Calculated properties

When a single Pt adatom on Ag(111) under 3% of biaxial tension is calculated with transition-state theory on PBEsol with r²SCAN+rVV10's prefactor (remark: not checked against measurements; only a scale, as the barrier is under 3 kT), the site-to-site jump frequency per path along the easiest direction at 25 °C is 1.3e+11 s⁻¹, the site-to-site jump frequency per path along the easiest direction at 100 °C is 2.3e+11 s⁻¹, the site-to-site jump frequency per path along the easiest direction at 250 °C is 4.3e+11 s⁻¹ and the site-to-site jump frequency per path along the easiest direction at 400 °C is 6.1e+11 s⁻¹.

When the reaction O-Ti(OiPr)3* + H2O → O-Ti(OH)(OiPr)2* + iPrOH (co-reactant's ligand exchange; following O-H* + Ti(OiPr)4 → O-Ti(OiPr)3* + iPrOH; the grafted Ti is bonded to two O of the surface) on hydroxylated monoclinic ZrO$_{2}$($\bar{1}$11) surface bearing 4.5 bridging OH per nm² (lateral cell size 1.33 nm²) is calculated with transition-state theory on rev-vdW-DF2//r²SCAN+rVV10 (remark: r2SCAN+rVV10 missed its lab check on barriers; the products lie above the transition state), the log10 of the barrier-crossing rate in s⁻¹ per vacant site from the gas phase at 100 °C and 1 Torr is -1.3, the log10 of the barrier-crossing rate in s⁻¹ per vacant site from the gas phase at 200 °C and 1 Torr is -0.6, the log10 of the barrier-crossing rate in s⁻¹ per vacant site from the gas phase at 300 °C and 1 Torr is -0.1, the log10 of the barrier-crossing rate in s⁻¹ per vacant site from the gas phase at 400 °C and 1 Torr is 0.2, the log10 of the rate constant (s⁻¹) for reaction from the adsorbed state at 100 °C is 2.0 and the log10 of the rate constant (s⁻¹) for reaction from the adsorbed state at 200 °C is 4.0.

We ran r²SCAN+rVV10 on the reaction O-H* + Ti(NMe2)4 → O-Ti(NMe2)3* + HNMe2 (first ligand exchange) on hydroxylated bixbyite Y$_{2}$O$_{3}$(111) with 3.1 bridging OH/nm² (lateral cell area of 1.94 nm²) and found that its d(Ti-O) of the new bond, product is 1.71 Å.

We ran harmonic transition-state theory on RPBE//rev-vdW-DF2 on CH$_{2}$CH(CH$_{2}$)NH(ads) → CH$_{2}$CH(CH$_{2}$)N(ads) + H(ads) on Al-terminated NiAl(100) and found that its log10 k$_{fwd}$ (s⁻¹) at 200 °C is -3.2, its log10 k$_{fwd}$ (s⁻¹) at 300 °C is -0.3, its log10 k$_{fwd}$ (s⁻¹) at 400 °C is 1.8 and its log10 of the reverse rate constant in s⁻¹ at 300 °C, per site at unit coverages is 1.3.

When the B–Sb complex (B$_{\mathrm{Ge}}$–Sb$_{\mathrm{Ge}}$) in diamond-cubic germanium [Fd$\bar{3}$m] (at the measured lattice, charge 0, atom: B with 3 Ge at 2.14 Å and 1 Sb at 2.33 Å, part of the defect) is calculated with r²SCAN ΔSCF (remark: such values missed their lab check, which had only other elements; one k-point can split like atoms by about 0.3 eV), the B 1s binding energy minus that of boron substituting for germanium in charge state -1 is 0.45 eV, the B 1s BE shift due to initial-state effects, relative to the B-on-Ge defect at q = -1 is 0.46 eV and the final-state relaxation contribution to the B 1s BE shift (reference: B on the Ge sublattice at charge -1) is -0.01 eV.

We ran HSE06 on an O vacancy near the interface of nitrided SiO2 on 4H-SiC(11-20) (5.3 Å into the amorphous SiO2 from interface 1, at a site bonded to 2 Si) (remark: one site in one model; a metastable level; this method missed its lab check; includes rebonding) and found that its E$_{vert}$(+2 → +1) − E$_{V}$ in 4H-SiC is 3.74 eV, its E$_{relax}$ after vertical transition (+2 → +1) is 3.62 eV and its ΔQ (+2/+1) is 5.5 amu^½ Å.

When an ordered monolayer of the phosphonic acid C11H25O3P (R-PO(OH)2 → RPO3H* + H*, R = undecyl, H* on a surface anion) on wurtzite ZnO, clean (10$\bar{1}$0) surface (surface density 2.39 molecules per nm², 2 in each cell) is calculated with BEEF-vdW on rev-vdW-DF2 geometries (remark: not checked against measurements; protons moved, so the layer isn't quite the equation's product), the average reaction energy per adsorbate (uncoated surface and gas as reference, negative = favourable) is -3.66 eV.

We ran harmonic transition-state theory on RPBE//rev-vdW-DF2 on the reaction Si3H8* + Cl* → SiH3SiH2SiH2* + HCl* on Si-terminated HfSi(210) (axes b < c < a) (remark: an adsorbate has partly split; a reactant or product has no intact minimum) and found that its log₁₀(k$_{1}$/s⁻¹), forward step, per site with θ = 1 for each adsorbed reactant, T = 200 °C is -5.9, its log₁₀(k$_{1}$/s⁻¹), forward step, per site with θ = 1 for each adsorbed reactant, T = 300 °C is -2.5 and its log₁₀(k$_{1}$/s⁻¹), forward step, per site with θ = 1 for each adsorbed reactant, T = 400 °C is 0.0.

We ran r²SCAN on HSE06 geometries on the C–Ta complex (C$_{\mathrm{O}}$–Ta$_{\mathrm{Hf}}$) in ferroelectric orthorhombic hafnium(IV) oxide (charge 0, spin 1/2, on the O site with 3 Hf at a mean 2.10 Å, about C1 symmetry, nucleus: O with 3 Hf at 2.03 to 2.13 Å, 2.91 Å from the atom with the most spin) (remark: this charge is never the stable one; the electron may be partly the host's own) and found that its ¹⁷O NQCC is 1.66 MHz and its Voronoi atomic spin population ρ is 0.017 electrons.

When an intermediate of the gas-phase protolysis Ru(C2H5)Cp(CO)2 + CH3OH → Ru(CH3O)Cp(CO)2 + C2H6 (singlet, in which the incoming O or N is bound to a CO's carbon) is calculated with PBE0-D3(BJ)//ωB97X-D3(BJ) (remark: not checked against measurements), the H$_{rel}$ (298 K, separated reactants as zero) is 41.0 kJ/mol.

We ran RPBE//rev-vdW-DF2 on Ru(dmpd)2 adsorbed on Ru(0001) precovered with 5.0 H per nm² (1.59 nm² cell, dmpd: 2,4-dimethylpentadienyl) (remark: the same calculation in rev-vdW-DF2 missed its lab check on clean surfaces; the search may have missed a lower arrangement of the layer) and found that its adsorption energy, with more negative values meaning stronger binding is 1.10 eV and its weakening of adsorption relative to the clean surface (positive if weaker) is 0.14 eV.

When the reaction MoOCl3* → MoOCl2* + Cl* on Mo(110) precovered with 8.0 Cl per nm² (1.12 nm² cell) is calculated with harmonic transition-state theory on rev-vdW-DF2 (remark: this method missed its lab check on clean surfaces' barriers; the barrier may be too high, as the path starts above the reactants' lowest state; may be too fast, as any rise to the separated fragments isn't counted), the log₁₀ of the reaction probability per gas-surface collision at 300 °C, without blocking by the layer is -6.8.

We ran PBE0-D3(BJ)//ωB97X-D3(BJ) on the post-reaction complex for the gas-phase ligand metathesis Pt(CH$_{3}$)$_{2}$(CO)$_{2}$ + AlH$_{3}$ → PtH(CH$_{3}$)(CO)$_{2}$ + AlH$_{2}$(CH$_{3}$) (total electron spin 0) (remark: not checked against measurements) and found that its H$_{rel}$ (298 K, separated reactants as zero) is -91.1 kJ/mol.

When the Y–H complex (Y$_{\mathrm{Al}}$–H$_{\mathrm{i}}$) in alpha-aluminum(III) oxide (charge +1, atom: Al with 6 O at 1.78 to 2.19 Å, 2.1 Å from the defect) is calculated with HSE06 ΔSCF on r²SCAN geometries (remark: such values missed their lab check, which had only other elements), the Al 2p core-level binding energy shift from the defect-free crystal is 0.60 eV.

When In substituting for Hf near the a-HfO$_{2}$/a-In$_{3}$GaZn$_{2}$O$_{8}$ interface (8-coordinated site (all O) in amorphous HfO$_{2}$, 2.1 Å away from interface 1) is calculated with HSE06 (remark: one site in one model; shallow levels aren't counted), the lowest-formation-energy charge state with the Fermi level at the valence band edge of amorphous In$_{3}$GaZn$_{2}$O$_{8}$ is 1 e and the stable charge q with the Fermi energy at the amorphous In$_{3}$GaZn$_{2}$O$_{8}$ conduction-band edge is -1 e.

When the reaction Ga* + 3 F* + 2 SiBr4(g) → Ga vacancy + GaFBr2(g) + 2 SiFBr3(g) at a top Ga atom (originally bonded to 5 F) on GaF$_{3}$(01$\bar{1}$2) at its fivefold site (A = 2.01 nm² per surface cell) is calculated with r²SCAN+rVV10 (remark: this method missed its lab check on which materials etch), the ΔE$_{overall}$ per atom removed is 2.57 eV.